First-principles data

* χ-WCo3: WC density of states within about 0.2 eV of the Fermi energy 0.735 states/eV per atom, DOS spin polarization near EF -4.36 %, largest single-site spin moment (m_max) 0.353 μ_B
* TiPtCu intermetallic (P4/nmm): HISS density of states within about 0.2 eV of the Fermi energy 0.237 states/eV per atom
* CdIr2Sn2 (P-3m1): PBEsol density of states within about 0.2 eV of the Fermi energy 0.437 states/eV per atom
* Hf2ZnN (P63/mmc): WC density of states within about 0.2 eV of the Fermi energy 0.409 states/eV per atom
* WMo (Fd-3m): LDA (VWN) density of states within about 0.2 eV of the Fermi energy 0.565 states/eV per atom
* Ti3Pt (Pm-3n): PBEsol density of states within about 0.2 eV of the Fermi energy 1.228 states/eV per atom
* Sr2Al3Sn intermetallic (R-3m): LDA density of states within about 0.2 eV of the Fermi energy 0.457 states/eV per atom
* YLuAl6 intermetallic (P-6m2): HISS+SOC (remark: doubtful) density of states within about 0.2 eV of the Fermi energy 0.255 states/eV per atom